Crystal  Method  Remark  Electronic dielectric constant  Relative permittivity ε_r (static)
glassy Ta0.31Hf0.28Ti0.21Ge0.2O2.155  r²SCAN+rVV10  a learned potential made the glass  4.09  15.6
amorphous Zr67Hf25Si8 oxide  r²SCAN+rVV10  a learned potential made the glass  4.55  21.5
amorphous Ge50Zn40Al10 oxide  r²SCAN+rVV10  a learned potential made the glass  3.40  10.7
glassy HfScAlOxNy (Hf:Sc:Al = 67:28:5, O:N = 50:50)  r²SCAN+rVV10  a learned potential made the glass  5.82  24.0
glassy Zn0.4Sn0.23Al0.21In0.16O1.415  r²SCAN+rVV10  a learned potential made the glass  3.93  13.9
glassy As6Ge45Se49  r²SCAN+rVV10  a learned potential made the glass  11.1  18.7
glassy SiMgBOxNy (Si:Mg:B = 59:27:14, O:N = 46:54)  r²SCAN+rVV10  a learned potential made the glass  3.22  7.77
glassy Zr0.55Hf0.21Ba0.17Sc0.07O1.795  r²SCAN+rVV10  a learned potential made the glass  4.21  19.8
glassy In0.39Ga0.35Zn0.26O1.37  r²SCAN+rVV10  a learned potential made the glass  4.18  14.9
glassy Si0.83Zn0.17O1.83  r²SCAN+rVV10  a learned potential made the glass; the cells have voids  2.25  4.87
glassy Si–N–H (67 at.% Si, 17 at.% N and 16 at.% H, 2.361 g/cm3)  r²SCAN+rVV10  a learned potential made the glass  12.9  15.6
amorphous Ta50Ti22Ge20Nb8 oxide  r²SCAN+rVV10  a learned potential made the glass  4.09  16.2
glassy Si0.69Ti0.13B0.11Al0.07O1.91  r²SCAN+rVV10  a learned potential made the glass  2.46  5.20
amorphous Si28Ge19Se40S13  r²SCAN+rVV10  a learned potential made the glass  6.71  9.80
glassy Ta0.69Si0.31O2.345  r²SCAN+rVV10  a learned potential made the glass  3.58  13.8
glassy Zr0.55Si0.36Ta0.09O2.045  r²SCAN+rVV10  a learned potential made the glass  3.59  13.4
amorphous Si94Mg6 oxide  r²SCAN+rVV10  a learned potential made the glass  2.13  3.90
amorphous Ta76Si24 oxide  r²SCAN+rVV10  a learned potential made the glass  3.68  14.5
glassy Zn0.42Ga0.29Ge0.29O1.435  r²SCAN+rVV10  a learned potential made the glass  3.58  11.4
glassy Ga5Ge23Se72  r²SCAN+rVV10  a learned potential made the glass  6.13  8.71
glassy Sn0.64Zn0.36O1.64  r²SCAN+rVV10  a learned potential made the glass  4.29  15.0
amorphous Si50P30K20 oxide  r²SCAN+rVV10  a learned potential made the glass  2.20  5.27
glassy BAlMgSiOxNy (B:Al:Mg:Si = 54:28:13:5, O:N = 75:25)  r²SCAN+rVV10  a learned potential made the glass  2.78  7.08
glassy Ti0.68Nb0.18Al0.14O2.02  r²SCAN+rVV10  a learned potential made the glass  5.14  27.6